Simulation summary

AgBiOTe (space group No. 129) | r2SCAN shifted to the HSE06 gap | refractive index extrapolated to infinite wavelength 3.62 | optical permittivity ε_opt 13.1 | refractive index n (λ = 589 nm) 4.31 | double refraction at long wavelengths 0.149 | refractive-index anisotropy at 589 nm 0.913 | direct absorption edge (α = 1 μm⁻¹) 1.13 eV
SrRh₂Sn₂ (space group No. 139) | r2SCAN | reflectivity (450 nm) 46 % | reflectivity (550 nm) 44 % | reflectivity (633 nm) 47 % | reflectivity (650 nm) 48 %